Task: estimate the r2SCAN+rVV10 result for a substrate-free HfO2 film 8 cation layers thick, cut parallel to the (201) plane of the antipolar Pbca crystal (indices for (a, b, c) = (10.0, 5.2, 5.0) Å, 3 H2O(ads) per 74 Å² on each side) (remark: not checked against measurements; sensitive to the arrangement of H).
Answer: percent change in the distance between cation planes 7 and 8 with respect to the bulk (counting from the side with the higher vacuum level) -6.3 %